Simulation summary

formula & case & functional & remark & adsorption energy (negative if bound) [eV] \\
\hline
EtSH adsorbed on α-cristobalite SiO2(101) with 4.9 Si-CH3 per nm² & molecular adsorbate, areal density 0.61 nm⁻² & HSE06-D3//r2SCAN+rVV10 & not checked against measurements & -0.39 \\